When a (11$\bar{2}$0) slab of Y$_2$ScAlN$_4$ (#160) (film thickness 8.1 Å) is calculated with DFT (PBEsol), the E$_{surf}$ is 2.19 J/m².

We ran SevenNet-l3i5+D3(BJ) (machine-learned potential) on a (0001) slab of quartz (silicon(IV) oxide) (#154) (film thickness 12.7 Å) and found that its E$_{surf}$ is 2.40 J/m². In the lab, SiO2 (quartz, P3121) shows a mean surface energy of 0.78 J/m² (powder).

We ran r2SCAN meta-GGA on the (111) surface of antifluorite Li2S (Fm-3m) (6.6 Å film) and found that its E$_{surf}$ is 0.40 J/m².

When a (001) slab of m-zirconium(IV) oxide (film thickness 10.4 Å) is calculated with MACE-MPA-0 (machine-learned potential), the E$_{surf}$ is 1.10 J/m². When ZrO2 (monoclinic, P21/c) is measured, the mean surface energy is 3.4 J/m² (surface enthalpy, anhydrous surface, averaged over facets, calorimetry on nanoparticles).

When a (10$\bar{1}$0) slab of dhcp palladium (film thickness 9.5 Å) is calculated with DFT (PBEsol), the E$_{surf}$ is 1.76 J/m². Measurements on Pd (fcc, Fm-3m) find a mean surface energy of 2.1 J/m².

When the (111) surface of MgCd3 (Pm-3m) (5.1 Å film) is calculated with PBE+D3(BJ) (remark: doubtful: it includes the strain energy of another functional's geometry), the E$_{surf}$ is 0.67 J/m².

When a (11$\bar{2}$0) slab of MgZnO$_2$ (#166) (film thickness 7.6 Å) is calculated with DFT-LDA (remark: doubtful: it includes the strain energy of another functional's geometry), the E$_{surf}$ is 2.34 J/m².

When a (001) slab of Pd$_4$Se (#114) (film thickness 8.5 Å) is calculated with r2SCAN meta-GGA (remark: doubtful: it includes the strain energy of another functional's geometry), the E$_{surf}$ is 1.25 J/m².

We ran DFT (PBEsol) on a (11$\bar{2}$0) slab of hexagonal molybdenum monophosphide (film thickness 4.8 Å) and found that its E$_{surf}$ is 2.55 J/m².

When a (100) slab of BaSrTiO$_4$ (#107) (film thickness 5.9 Å) is calculated with DFT (PBE) (remark: doubtful: it includes the strain energy of another functional's geometry), the E$_{surf}$ is 0.94 J/m².

When the (0001) surface of 4H-Cu (P63/mmc) (6.3 Å film) is calculated with PBE+D3 (remark: doubtful: it includes the strain energy of another functional's geometry), the E$_{surf}$ is 2.14 J/m². Experimentally, Cu (Fm-3m) has a mean surface energy of 1.73 J/m².

We ran PBEsol+D3(BJ) on a (110) slab of vacancy-ordered double perovskite cesium chlorostannate (#225) (film thickness 7.3 Å) (remark: doubtful: it includes the strain energy of another functional's geometry) and found that its E$_{surf}$ is 0.27 J/m².

When a (11$\bar{2}$0) slab of HfMoN$_2$ (#187) (film thickness 8.8 Å) is calculated with DFT (PBEsol), the E$_{surf}$ is 2.39 J/m².

When a NdRh2Si2(100) slab (I4/mmm) (slab thickness = 6.1 Å) is calculated with MACE-MPA-0 (machine-learned potential), the E$_{surf}$ is 1.51 J/m².

When a (010) slab of elemental gallium-I (film thickness 7.7 Å) is calculated with r²SCAN+D3(BJ) (remark: doubtful: it includes the strain energy of another functional's geometry), the E$_{surf}$ is 1.12 J/m². In experiments on Ga (Cmce), the mean surface energy is 0.767 J/m² (283 to 293 K).

We ran SevenNet-l3i5 (machine-learned potential) on the (110) surface of ZnTe (F-43m) (17.5 Å film) and found that its E$_{surf}$ is 0.22 J/m². Measurements on it find a surface energy of 0.56 J/m² ((110) face, fracture energy, fracture experiments).